DFT results

r²SCAN+rVV10 gives Sr2La4Bi3N2 in I4/mmm an electron occupation of the 6p subshell per bismuth atom of 4.1, a Bi 6p-band center vs. E$_{F}$ (occupied states) of -2.11 eV, an electron occupation of the 2p subshell per nitrogen atom of 4.0 and a N 2p-band center vs. E$_{F}$ (occupied states) of -2.53 eV.

r2SCAN meta-GGA gives tetragonal Nb$_{5}$Ni$_{4}$P$_{4}$ in #87 an electron occupation of the 4d subshell per niobium atom of 4.4, a Nb 4d-band center vs. E$_{F}$ (occupied states) of -3.06 eV, an electron occupation of the 3d subshell per nickel atom of 8.8, a Ni 3d-band center vs. E$_{F}$ (occupied states) of -2.39 eV, an electron occupation of the 3p subshell per phosphorus atom of 3.6 and a P 3p-band center vs. E$_{F}$ (occupied states) of -5.52 eV.

r²SCAN+rVV10 gives monoclinic U(C$_{2}$O$_{4}$)$_{2}$·2H$_{2}$O in #15 an electron occupation of the 2p subshell per carbon atom of 1.4, a mean energy of the filled carbon 2p states measured from the valence band edge of -6.89 eV, an electron occupation of the 2p subshell per oxygen atom of 4.6 and a mean energy of the filled oxygen 2p states measured from the valence band edge of -4.93 eV.

r²SCAN+rVV10 predicts that monoclinic RbLaSiTe$_{4}$ in #11 has an electron occupation of the 5s subshell per tellurium atom of 1.8, a mean energy of the filled tellurium 5s states measured from the valence band edge of -10.55 eV, an electron occupation of the 5p subshell per tellurium atom of 4.5 and a mean energy of the filled tellurium 5p states measured from the valence band edge of -2.00 eV.